Simulation summary

VNb2HfC4 (#139), neutral hafnium-site vacancy, 32-site supercell, all Δμ = 0 relative to the elemental phases | r2SCAN+D3(BJ)-ATM+SOC (remark: doubtful: it includes the strain energy of another functional's geometry) | ΔEf 6.31 eV
Ir4VLa2Si3 (#115), gallium at the silicon position (5-fold site), substitution level 1/9 | DFT (r2SCAN) | substitution energy E_sub 0.87 eV
PdTl2Br2Cl4 (I4/mmm) | hybrid DFT (HSE06) | formation energy from the elements -0.75 eV atom⁻¹
CuLa3 (#44), (100) surface, 3.6 Å slab | DFT-PBEsol | average DOS within approximately ±0.2 eV of the Fermi level 1.552 states/eV per atom
CoMo2Nb2Ti (#139) | hybrid DFT (HSE06) | average DOS within approximately ±0.4 eV of the Fermi level 0.608 states/eV per atom
Hf2RuSi2 (C2/m), (010) surface, 4.0 Å film | PET-OMAD-S (machine-learned potential) | E_surf 2.39 J/m^2
AuN2Te (#2) | r2SCAN+rVV10 | electron effective mass m* 0.74 m₀
Zn3Pd2Sr2 (#12) | hybrid DFT (HSE06) (remark: doubtful: it includes the strain energy of another functional's geometry) | formation energy from the elements -0.57 eV atom⁻¹
Cu2SiSe3 (#44), antimony at the selenium position (next to 3 Cu and 1 Si), substitution level 1/15 | hybrid DFT (HSE06) | substitution energy E_sub 2.09 eV
Fe4YbGe2 (#136), (100) surface, 10.6 Å slab | DFT (r2SCAN) (remark: doubtful) | work function 4.46 eV
GaK3H6 (#225) | BLYP (remark: doubtful: it includes the strain energy of another functional's geometry) | formation energy from the elements -0.19 eV atom⁻¹
Ba2CdH6 (I4/mmm), neutral H vacancy (12-fold site), 45-atom cell, from the pure elements | DFT (r2SCAN) | ΔEf 1.15 eV
Mo2WNbSe8 (#8), neutral selenium on the molybdenum site (site 2 of 2), cell size N_atoms = 24 | GFN1-xTB (tight binding) | average DOS within approximately ±0.4 eV of the Fermi level 0.608 states/eV per atom
RuTi2B2 (#127), (100) surface, 8.7 Å slab | DFT-PBEsol | average DOS within approximately ±0.2 eV of the Fermi level 0.726 states/eV per atom
W3PN2 (#190) | vdW-DF2 (remark: doubtful: it includes the strain energy of another functional's geometry) | WN–WP mixing energy (P-6m2 endmembers as reference) 208.4 meV atom⁻¹
La3Cu2Sn2 (Immm) | DFT (LDA) | average DOS within approximately ±0.2 eV of the Fermi level 1.012 states/eV per atom | largest atomic spin magnetic moment 0.000 μ_B